Computed values

revPBE0 gives Cd on the Tl site (Cd_Tl) in rhombohedral Tl2ZrBr6 (space group R-3) (substitution level 1/8) a computed largest eigenvalue gap in the neighborhood of the Fermi level of 2.281 eV, a computed electronic gap between occupied and empty levels of 1.650 eV, a net spin magnetic moment per cell of 1 μ_B and a maximum atom-resolved spin moment of 0.326 μ_B.
DFT (r2SCAN) gives La substituting for Sc (site 1 of 2) in Sc4InSnC2 (space group P-6m2) (1 in 16) a density of states within about 0.4 eV of the Fermi energy of 0.392 states/eV per atom.
r2SCAN-L predicts that tetragonal Sc3RuPd2 (space group P4/mmm) has a density of states within about 0.2 eV of the Fermi energy of 0.544 states/eV per atom.
hybrid DFT (HSE06) gives In on the Si site (In_Si) (site 4 of 7) in trigonal MoSi7C8 (space group P3m1) (4.76% In substitution) a density of states within about 0.4 eV of the Fermi energy of 0.096 states/eV per atom.